DD-PBE0 on HSE06 geometries run on low quartz (silicon dioxide), defect pair of Cu at an interstitial site and a C-on-Si substitution, charge 0, spin 1/2, about C2 symmetry, nucleus: Si with 4 O at 1.58 to 1.63 Å, 3.09 Å from the atom with the most spin, mean of 2 alike finished: local spin population from Voronoi analysis = 0.002 electrons
DD-PBE0 on HSE06 geometries run on 3C-carborundum in F-43m, defect pair of a C vacancy and an O-on-C substitution, 3C polytype, charge +1, spin 1/2, about Cs symmetry, nucleus: Si with 4 C at 1.88 to 1.91 Å, 3.06 Å from the atom with the most spin, mean of 2 alike finished: local spin population from Voronoi analysis = 0.008 electrons
PBEsol on HSE06 geometries run on monoclinic hafnium dioxide, In-on-Hf substitution, charge 0, spin 1/2, about C1 symmetry, nucleus: Hf with 7 O at 2.03 to 2.27 Å, 4.68 Å from the atom with the most spin (remark: a lower, rearranged state exists) finished: local spin population from Voronoi analysis = 0.002 electrons
DD-PBE0 on HSE06 geometries run on elemental silicon, In on a lattice site, charge 0, spin 1/2, about Cs symmetry, nucleus: Si with 4 Si at 2.34 to 2.36 Å, 6.16 Å from the atom with the most spin (remark: the cell is far too small for this state) finished: local spin population from Voronoi analysis = 0.017 electrons
DD-PBE0 on HSE06 geometries run on zinc-blende SiGe in F-43m, defect pair of a Si vacancy and a Ge vacancy, an ordered alloy, charge -2, spin 1, about Cs symmetry, nucleus: Si with 4 Ge at 2.40 to 2.42 Å, 2.42 Å from the atom with the most spin, mean of 2 alike finished: local spin population from Voronoi analysis = 0.046 electrons
DD-PBE0 on HSE06 geometries run on β-Si3N4 in P63/m, interstitial H, charge 0, spin 1/2, about C3h symmetry, nucleus: Si with 4 N at 1.73 to 1.74 Å, 2.68 Å from the atom with the most spin, mean of 3 alike (remark: this charge is never the stable one) finished: local spin population from Voronoi analysis = -0.001 electrons
r2SCAN on HSE06 geometries run on Si2N2O in Cmc21, Al on Si's site next to a vacancy of N, charge -1, spin 1/2, about C1 symmetry, nucleus: Si with 1 O at 1.65 Å and 2 N at 1.74 to 1.77 Å, 2.99 Å from the atom with the most spin finished: local spin population from Voronoi analysis = 0.289 electrons
PBEsol on HSE06 geometries run on cubic Y2O3 in Ia-3, interstitial H, charge 0, spin 1/2, about C3 symmetry, nucleus: Y with 6 O at 2.25 to 2.32 Å, 4.14 Å from the atom with the most spin, mean of 3 alike (remark: this charge is never the stable one) finished: local spin population from Voronoi analysis = 0.001 electrons
r2SCAN on HSE06 geometries run on α-aluminium oxide, defect pair of H at an interstitial site and an Al vacancy, charge 0, spin 1, about C1 symmetry, nucleus: O with 4 Al at 1.87 to 2.01 Å, 2.5 Å from the atom with the most spin (remark: the ground state is unsure) finished: local spin population from Voronoi analysis = 0.121 electrons
r2SCAN on HSE06 geometries run on hexagonal lanthanum(III) oxide in P-3m1, O vacancy, charge -2, spin 1, on the O site with 4 La at a mean 2.39 Å, about C3v symmetry, nucleus: La with 7 O at 2.36 to 2.78 Å, 5.43 Å from the atom with the most spin, mean of 3 alike finished: local spin population from Voronoi analysis = 0.031 electrons